{"compound": "rhombohedral Sc2BiTe", "space_group": "R-3m", "system": "(11-20) surface, 4.2 Å thick film", "method": "HSE06", "remark": "doubtful: it includes the strain energy of another functional's geometry", "surface energy [J/m2]": 0.69}
{"compound": "tetragonal CrSnO4", "space_group": "I-4m2", "system": "(100) surface, 3.8 Å thick film", "method": "r2SCAN", "surface energy [J/m2]": 0.81}
{"compound": "rhombohedral MgNi2In4", "space_group": "R-3m", "system": "(11-20) surface, 10.7 Å thick film", "method": "PBEsol", "surface energy [J/m2]": 0.97}
{"compound": "tetragonal Nb8Ru", "space_group": "I4/mmm", "system": "(101) surface, 12.3 Å thick film", "method": "r2SCAN", "surface energy [J/m2]": 2.63}
{"compound": "Zr2N2Se", "space_group": "P63/mmc", "system": "(10-11) surface, 12.2 Å film", "method": "LDA", "remark": "doubtful: it includes the strain energy of another functional's geometry", "surface energy [J/m2]": 1.98}
{"compound": "tetragonal TaSiP", "space_group": "P4/nmm", "system": "(100) surface, 10.2 Å thick film", "method": "mBEEF", "remark": "doubtful: it includes the strain energy of another functional's geometry", "surface energy [J/m2]": 2.00}
{"compound": "orthorhombic ordered Cd0.2Hg0.4Zn0.4Se", "space_group": "Imm2", "system": "(010) surface, 6.3 Å thick film", "method": "r²SCAN+D4+SOC", "remark": "doubtful: it includes the strain energy of another functional's geometry", "surface energy [J/m2]": 0.42}
{"compound": "tetragonal La2Sc4Ge3O2", "space_group": "I4/mmm", "system": "(101) surface, 12.6 Å thick film", "method": "r2SCAN", "surface energy [J/m2]": 1.22}
{"compound": "double perovskite barium calcium tungstate", "space_group": "Fm-3m", "system": "(110) surface, 11.8 Å thick film", "method": "PET-OMAD-S (machine-learned potential)", "surface energy [J/m2]": 0.98}
{"compound": "tetragonal TiPd2", "space_group": "I4/mmm", "system": "(001) surface, 4.3 Å thick film", "method": "HISS", "remark": "doubtful: it includes the strain energy of another functional's geometry", "surface energy [J/m2]": 1.82}
{"compound": "orthorhombic MoPd5", "space_group": "Cmmm", "system": "(010) surface, 5.8 Å thick film", "method": "HSE06", "remark": "doubtful: it includes the strain energy of another functional's geometry", "surface energy [J/m2]": 1.29}
{"compound": "BaAuGa", "space_group": "P213", "system": "(001) surface, 6.9 Å film", "method": "HISS", "remark": "doubtful: it includes the strain energy of another functional's geometry", "surface energy [J/m2]": 0.74}
{"compound": "PdCu5", "space_group": "Cmmm", "system": "(100) surface, 7.3 Å film", "method": "PBEsol", "surface energy [J/m2]": 1.85}
{"compound": "trigonal InAuCuBi", "space_group": "P3m1", "system": "(11-20) surface, 6.5 Å thick film", "method": "HSE06", "remark": "doubtful: it includes the strain energy of another functional's geometry", "surface energy [J/m2]": 0.67}
{"compound": "BaMg2Bi2", "space_group": "I4/mmm", "system": "(101) surface, 17.6 Å film", "method": "AM05", "remark": "doubtful: it includes the strain energy of another functional's geometry", "surface energy [J/m2]": 0.53}
{"compound": "tetragonal Sc4AgZn", "space_group": "P4/mmm", "system": "(110) surface, 9.2 Å thick film", "method": "PET-MAD-S 1.6 (machine-learned potential)", "surface energy [J/m2]": 1.25}
{"compound": "orthorhombic ordered CdS0.5Te0.5", "space_group": "Pmn2_1", "system": "(100) surface, 8.7 Å thick film", "method": "Stillinger-Weber (force field)", "surface energy [J/m2]": 0.69}
{"compound": "CaHfV2O8", "space_group": "I-4m2", "system": "(100) surface, 7.0 Å film", "method": "PBEsol+U", "remark": "doubtful: it includes the strain energy of another functional's geometry", "surface energy [J/m2]": 0.51}
{"compound": "tetragonal TiRh5Zn2", "space_group": "I4/mmm", "system": "(100) surface, 3.9 Å thick film", "method": "HSE12", "remark": "doubtful: it includes the strain energy of another functional's geometry", "surface energy [J/m2]": 2.27}
{"compound": "tetragonal cadmium oxide (CdO)", "space_group": "I4/m", "system": "(100) surface, 9.0 Å thick film", "method": "vdW-DF3-opt2", "remark": "doubtful: it includes the strain energy of another functional's geometry", "surface energy [J/m2]": 0.48, "experiment": "CdO (Fm-3m): mean surface energy = 0.5 J/m² (rough surface enthalpy from heat of dissolution of powder, heat of solution calorimetry)"}
{"compound": "orthorhombic V2TiMoO8", "space_group": "Immm", "system": "(010) surface, 9.8 Å thick film", "method": "CHGNet 0.3.0 (machine-learned potential)", "surface energy [J/m2]": 0.48}
{"compound": "ZrV2B2", "space_group": "I4/mmm", "system": "(100) surface, 6.8 Å film", "method": "HSE06", "remark": "doubtful: it includes the strain energy of another functional's geometry", "surface energy [J/m2]": 3.29}
{"compound": "monoclinic Ag2SiTe3", "space_group": "P2_1/c", "system": "(010) surface, 7.3 Å thick film", "method": "PBEsol", "surface energy [J/m2]": 0.23}
{"compound": "tetragonal Mo5Al3", "space_group": "I4/mcm", "system": "(001) surface, 11.1 Å thick film", "method": "EAM (force field)", "surface energy [J/m2]": 1.34}
{"compound": "Mg6Rh2Pd", "space_group": "P-3m1", "system": "(0001) surface, 16.9 Å film", "method": "WC", "remark": "doubtful: it includes the strain energy of another functional's geometry", "surface energy [J/m2]": 1.22}
{"compound": "BaIr2As2", "space_group": "I4/mmm", "system": "(100) surface, 8.1 Å film", "method": "r²SCAN+D3(BJ)-ATM+SOC", "remark": "doubtful: it includes the strain energy of another functional's geometry", "surface energy [J/m2]": 1.01}
{"compound": "monoclinic InPS2Se2", "space_group": "C2", "system": "(100) surface, 14.7 Å thick film", "method": "PET-MAD-S 1.6 (machine-learned potential)", "surface energy [J/m2]": 0.32}
{"compound": "monoclinic NaAsS2", "space_group": "C2/c", "system": "(001) surface, 11.0 Å thick film", "method": "vdW-DF2", "remark": "doubtful: it includes the strain energy of another functional's geometry", "surface energy [J/m2]": 0.18}
{"compound": "TlCdAsBr6", "space_group": "P312", "system": "(11-20) surface, 13.9 Å film", "method": "r²SCAN+SOC", "remark": "doubtful: it includes the strain energy of another functional's geometry", "surface energy [J/m2]": 0.08}
{"compound": "tetragonal Zr2Ta2Rh", "space_group": "I4/mmm", "system": "(110) surface, 7.0 Å thick film", "method": "MACE-MPA-0 (machine-learned potential)", "surface energy [J/m2]": 1.86}
{"compound": "monoclinic MgAg2SiSSe3", "space_group": "Cm", "system": "(010) surface, 4.1 Å thick film", "method": "HSE06", "surface energy [J/m2]": 0.35}
{"compound": "tetragonal PdAu4Ag3", "space_group": "I4/mmm", "system": "(100) surface, 6.1 Å thick film", "method": "r2SCAN", "surface energy [J/m2]": 1.14}